hexagonal BaIrGa2 [P63/mmc, hexagonal] was studied in r²SCAN+D3(BJ)-ATM+SOC, where its mean atomic volume equals 23.4 Å3/atom.
Heusler TaNi2Al(110) (12.6 Å slab) was studied in DFT-PBEsol, where its E_surf equals 2.27 J m⁻².
trigonal YPdZn [P31m, trigonal] was studied in DFT-r2SCAN, where its cell parameter a equals 7.273 Å and its c-axis lattice parameter equals 3.833 Å.
monoclinic RuIr3 [C2/m, monoclinic] was studied in r²SCAN-L, where its electronic density of states near the Fermi level (within about 0.4 eV) equals 0.938 states/eV per atom.
Within r²SCAN+D3(BJ), InSbSe [Pm] is found to have a CBM effective mass of 0.36 m_e.
orthorhombic LaFe2AlO6 [Imm2, orthorhombic] was studied in CHGNet 0.3.0 (machine-learned potential), where its frequency of the lowest Γ-point optical mode (negative values denote imaginary frequencies) equals 97.74 cm⁻¹.
Ca substituting for Nb in LiNbO2 [P63/mmc] (1 in 8) was studied in r²SCAN-L (remark: doubtful: it includes the strain energy of another functional's geometry), where its substitution energy equals 1.98 eV.
A neutral N vacancy (next to 6 Nb) in ZrNb3N4 [P-6m2] (32-atom cell, from the pure elements) was studied in DFT-PBEsol, where its defect formation energy equals 3.22 eV.
The (010) surface of Ba2SbSnP [P21/m] (9.2 Å film) was studied in PET-OMat-S (machine-learned potential), where its E_surf equals 0.34 J m⁻².
Within r²SCAN+D3(BJ)-ATM, neutral interstitial Li (Li_i) in orthorhombic ZrGeSiN4 [I212121, orthorhombic] (28 atoms per supercell, pure elements as reference) is found to have a defect formation energy of 2.00 eV.
Ba2GeNAs [P21/m] was studied in GW (G0W0 from r²SCAN), where its theoretical band gap equals 0.48 eV.
Within DFT-HSE06, monoclinic BaMg2SbBi [Cm, monoclinic] is found to have a mean atomic volume of 33.2 Å3/atom.
The (100) surface of Nb2Al3 [C2/m] (10.4 Å film) was studied in MS1, where its vacuum work function equals 4.02 eV.
Neutral Nb on the La site (Nb_La) in monoclinic Ba2LaNbO6 [P21/c, monoclinic] (40-atom supercell) was studied in GAM (remark: doubtful: the moment doesn't fit the electron count, so bands are partly filled on this k-mesh), where its theoretical largest energy gap near the Fermi level equals 2.334 eV and its theoretical energy gap between occupied and unoccupied states equals 0.000 eV.
Within PET-OMat-S (machine-learned potential), tetragonal CeRuAsO [P4/nmm, tetragonal] is found to have a mean atomic volume of 17.0 Å3/atom.
Within r²SCAN+rVV10, neutral Mg on the Ta site (Mg_Ta) in rhombohedral Mg4Ta3MnN8 [R-3m, rhombohedral] (32-atom supercell) is found to have an electronic density of states near the Fermi level (within about 0.4 eV) of 0.180 states/eV per atom, a DOS spin polarization near E_F of 40.09 %, a total spin magnetic moment of the cell of 7.761 μ_B and a highest spin magnetic moment among all atomic sites of 3.907 μ_B.